Calculated properties

SrMg$_2$Ti$_2$O$_7$ (Imm2); MACE-MPA-0 (machine-learned potential); wavenumber of the lowest-lying optical phonon at the Brillouin zone centre (negative if imaginary): -119.1 cm-1
ordered GaP$_{0.2}$As$_{0.6}$Sb$_{0.2}$ (R3m), +1.5% uniaxial strain parallel to [11$\bar{2}$0]; GGA-PBEsol; unit-cell parameter c: 49.36 Å; crystal density: 5.144 g cm⁻³; average nearest-neighbor distance: 2.441 Å; shortest bond length from As to its first coordination sphere: 2.434 Å; longest As–X distance (X = first-shell neighbor): 2.478 Å; mean transverse strain ε$_{trans}$: -0.391 %
W$_2$P$_3$ (P$\bar{6}$m2); HSE06; electronic density of states near the Fermi level (within about 0.2 eV): 0.176 states/eV per atom; G$_{Hill}$: 110.5 GPa; E$_{VRH}$: 281.2 GPa; C11: 303.3 GPa; C12: 95.26 GPa; C13: 159.8 GPa
YHfSbO6 (P312); HSE06; calculated smallest valence-to-conduction band gap at the same k-point: 5.184 eV
ordered In$_{0.5}$Al$_{0.5}$P$_{0.5}$Sb$_{0.5}$ (Pmm2); evGW@r2SCAN; calculated smallest valence-to-conduction band gap at the same k-point: 1.094 eV
ZnHOF (R3m), starting from the monoclinic Cm structure; LDA (remark: doubtful: it includes the strain energy of another functional's geometry); E − E(R3m): 0.01 meV/atom
TiRu2IrAl2 (Cmmm); PET-OMAD-S (machine-learned potential); wavenumber of the lowest-lying optical phonon at the Brillouin zone centre (negative if imaginary): 122.1 cm-1
ScZrN (P-6m2); HSE06 (remark: without LO-TO splitting); top zone-centre optical mode: 568 cm-1
ordered Cd$_{0.5}$Hg$_{0.5}$Te (P$\bar{4}$m2), superlattice period 2 + 2; r²SCAN; crystal density: 6.667 g cm⁻³; average nearest-neighbor distance: 2.841 Å; a-axis length: 4.652 Å; unit-cell parameter c: 13.08 Å; mean nearest-neighbour (NN) distance of cadmium for a coordination number of 4: 2.840 Å; mean nearest-neighbour (NN) distance of mercury for a coordination number of 4: 2.846 Å
SrCa$_2$S$_3$ (P$\bar{3}$m1); optB88-vdW; mean atomic volume: 24.6 Å3/atom
Ti$_2$N$_2$O (Cmc2$_1$); MACE-MPA-0 (machine-learned potential); G$_{Hill}$: 25.72 GPa; E$_{VRH}$: 68.72 GPa; frequency of the highest optical mode at Γ in the computed cell: 743.3 cm-1; ν$_{VRH}$: 0.336; polycrystalline longitudinal sound velocity: 6.146 km/s; polycrystalline transverse sound velocity: 3.057 km/s
stannite Cu$_2$HgSnS$_4$; r²SCAN; mean atomic volume: 21.3 Å3/atom
Ti3VCN3 (R3m); optPBE-vdW (remark: doubtful: it includes the strain energy of another functional's geometry); E$_f$: -1.49 eV/atom
cubic antiperovskite La$_3$AlN; PET-OMAD-S (machine-learned potential); K$_0$: 65 GPa
K$_2$YO$_6$I (Fm$\bar{3}$m); BLYP; static ε$_r$: 16.0
Nb$_6$Mo$_2$WPt$_3$ (Immm); r²SCAN (remark: doubtful: the cell and its end members may not have kept one structure); enthalpy of mixing ΔH$_{mix}$ from the Fm$\bar{3}$m end members Nb$_2$MoPt and Nb$_2$WPt: -3.052 meV/atom
K$_2$TiH$_6$ (P$\bar{6}$2m); WC; mean atomic volume: 11.1 Å3/atom
PdIn (R-3m); LDA; mean atomic volume: 17.1 Å3/atom
WNi3In2 (P4/mmm); HSE06; K$_0$: 167 GPa
YZn3Sb3 (P63/mmc); AM05; electronic density of states near the Fermi level (within about 0.4 eV): 0.190 states/eV per atom
Pb$_7$CdTe$_8$ (Pmmm); HSE06; crystal density: 7.937 g cm⁻³; average nearest-neighbor distance: 3.196 Å; a-axis length: 4.558 Å; unit-cell parameter b: 6.501 Å; unit-cell parameter c: 18.24 Å; average Cd-site bond length (6 nearest neighbors): 3.131 Å
InGa$_2$P$_3$ (Cmc2$_1$), biaxially strained by -1.2% in the (100) plane; r²SCAN; wavenumber of the lowest-lying optical phonon at the Brillouin zone centre (negative if imaginary): 54.67 cm-1; mean electronic dielectric constant ε$_∞$: 9.248; static refractive index n(0) averaged over directions: 3.041
Na2LiTaO4 (Cm); BLYP; E$_f$: -2.49 eV/atom
PtNiAgAl$_3$ (P4mm); r²SCAN; wavenumber of the lowest-lying optical phonon at the Brillouin zone centre (negative if imaginary): 64.48 cm-1